Simulation summary

At the r2SCANh level, CaSrMgMoO6 [F-43m] shows a volume of 12 Å³/atom. At the PET-OMat-S (machine-learned potential) level, L12 CoPt3 (+3% biaxial strain in the (001) plane) (remark: without LO-TO splitting) shows a top optical phonon of 183 cm-1. At the HSE06 level, Ag3AsSe4 [P-43m] (-2.4% biaxial strain in the (111) plane, other dimensions held) (remark: doubtful) shows a calculated smallest direct gap of 0.693 eV. According to WC, AuAsTe4 [C2/m] (-0.75% uniaxial strain along [100]) has a density of states within about 0.2 eV of the Fermi level of 0.490 states/eV per atom, an energy relative to the unstrained cell of 0.182 meV/atom and a uniaxial stress, positive in tension of -0.332 GPa. According to LDA, ordered Ta0.5Nb0.5W [F-43m] (on the lattice of TaW2Mo) (remark: doubtful) has a mean Fermi velocity of 7.944 10⁵ m/s. According to HSE06+BSE, Ba2LaTaO6 [C2/m] (remark: doubtful) has a binding energy of the lowest direct exciton of 0.605 eV and a refractive index at 589 nm with excitons of 2.187. According to PBEsol, ordered Cs2PtSTe0.5Se0.5 [Cm] (at 6 GPa) (remark: doubtful) has a mean electronic relative permittivity of 7.306 and a long-wavelength refractive index (mean over directions) of 2.703. At the PET-OMat-S (machine-learned potential) level, beta-disodium disulfide (+1% biaxial strain in the (0001) plane) shows a mean lattice thermal conductivity at 300 K of 1.143 W/(m K), a lattice thermal conductivity across the c axis at 300 K of 1.305 W/(m K), a lattice thermal conductivity along the c axis at 300 K of 0.819 W/(m K) and a mean lattice thermal conductivity at 300 K with a single isotope of each element of 1.143 W/(m K). At the PET-OMAD-S (machine-learned potential) level, BaLaCu2Zn2 [P-3m1] (remark: doubtful: it relaxed to a cell whose proportions differ from the given one's by over 8%) shows a shear modulus (Hill average) of 13.16 GPa, a Young's modulus (Hill average) of 35.94 GPa, an elastic constant C11 of 72.69 GPa, an elastic constant C12 of 43.79 GPa, an elastic constant C13 of 29.12 GPa and an elastic constant C33 of 58.95 GPa. According to r2SCAN+rVV10, Ge2As2S2Te3 [R3m] (remark: without LO-TO splitting) has a top optical phonon of 264 cm-1. At the PBEsol level, FeAgO4 [I-4] shows a net moment of 0.2 μB/atom. According to optB86b-vdW, Pt2RhAl [P4/mmm] has a density of states within about 0.2 eV of the Fermi level of 0.687 states/eV per atom and a mean Fermi velocity of 4.848 10⁵ m/s.